Crystal & Symmetry & System & Functional & Remark & Net p spin on the atom (in its PAW sphere) [electrons] \\
\hline
monoclinic HfO2 & P21/c & La on Hf's site next to interstitial Cu, charge -1, spin 1/2, about C1 symmetry, nucleus: O with 4 Hf at 2.08 to 2.32 Å and 1 Cu at 2.23 Å, 2.23 Å from the atom with the most spin & HSE06 & this charge is never the stable one & 0.052 \\
alpha-Al2O3 & R-3c & Mg–Ca defect pair (Mg_Al–Ca_Al), charge -1, spin 1/2, about C1 symmetry, nucleus: O with 4 Al at 1.86 to 1.98 Å, 4.93 Å from the atom with the most spin & HSE06 & - & 0.015 \\
monoclinic ZrO2 & P2_1/c & S-on-O substitution (S_O), charge +3, spin 1/2, on the O site with 3 Zr at a mean 2.09 Å, about C1 symmetry, nucleus: O with 1 S at 1.64 Å and 3 Zr at 2.25 to 2.38 Å, 1.64 Å from the atom with the most spin & HSE06 & this charge is never the stable one & 0.084 \\